DFT results

LDA on rescaled PBEsol geometries run on W [Im-3m], step along [-111] on the (211) surface, unreconstructed, one layer high, from the vicinal (312) surface with terraces 6.7 Å wide (remark: the same calculation in r2SCAN+rVV10 missed its lab check) finished: E_step per period along the step = 167 meV, step energy per unit length = 61.3 meV/Å
LDA on rescaled PBEsol geometries run on Co [P6₃/mmc, #194], [0001] step on the (101̄0) surface, unreconstructed, terrace ending in a close pair of planes, one layer high, from the vicinal (2-1-10) surface with terraces 3.7 Å wide, second lowest-energy edge termination in PBEsol, whose least coordinated atom is Co with 5 neighbours (remark: the same calculation in r2SCAN+rVV10 missed its lab check) finished: E_step per period along the step = 1167 meV, step energy per unit length = 298.0 meV/Å